[r²SCAN+rVV10] monoclinic Ba3Sr2CaTe6 (C2/m, no. 12): single-axis rms displacement u_rms (Ba, 298 K) = 0.110 Å, single-axis rms displacement u_rms (Sr, 298 K) = 0.110 Å, single-axis rms displacement u_rms (Ca, 298 K) = 0.119 Å, single-axis rms displacement u_rms (Te, 298 K) = 0.108 Å
[HSE06 + SOC] monoclinic Sr2Sc2O5 (C2/m, no. 12), free carriers (electrons): maximum S²σ/τ at 300 K = 12 ×10¹⁰ W/(m K² s), maximum S²σ/τ at 600 K = 33 ×10¹⁰ W/(m K² s), maximum S²σ/τ at 900 K = 55 ×10¹⁰ W/(m K² s)